Computed values

- Pt [Fm-3m]: MS2 near-Fermi-level density of states (DOS, window half-width ≈ 0.2 eV) 1.826 states/eV per atom, average Fermi velocity 4.170 10⁵ m/s
- PdNiSi2 [Pmn21], (010) surface, 5.3 Å film: AM05 (remark: doubtful) near-Fermi-level density of states (DOS, window half-width ≈ 0.2 eV) 0.690 states/eV per atom
- orthorhombic SrCuO₂(001) surface, 6.0 Å film: PBE near-Fermi-level density of states (DOS, window half-width ≈ 0.2 eV) 0.725 states/eV per atom
- HfTaTe4 [P2/m], sheet, 1 layer: optB88-vdW near-Fermi-level density of states (DOS, window half-width ≈ 0.2 eV) 0.545 states/eV per atom
- HfSeTe [P3m1, no. 156]: PW91 near-Fermi-level density of states (DOS, window half-width ≈ 0.2 eV) 0.219 states/eV per atom, average Fermi velocity 4.200 10⁵ m/s
- Hf₃TaS₃Se₅ [Pm, no. 6], two-dimensional crystal, 2 layers: vdW-DF-cx near-Fermi-level density of states (DOS, window half-width ≈ 0.2 eV) 0.287 states/eV per atom
- PbSiGe₂(112̄0) surface [R3m, no. 160], 6.3 Å film: RPBE near-Fermi-level density of states (DOS, window half-width ≈ 0.2 eV) 0.273 states/eV per atom
- Zr, film, in (101̄0) orientation,, about 11 Å thick, with Ti for the outermost Zr: PBE near-Fermi-level density of states (DOS, window half-width ≈ 0.2 eV) 1.492 states/eV per atom, degree of spin polarisation around EF 12.02 %, largest local spin magnetic moment μ_spin 1.174 μ_B